{"compound": "C4H4I2ZnN2", "space_group": "Imma", "method": "rVV10", "longest distance from C to its first shell of neighbours [Å]": 1.088}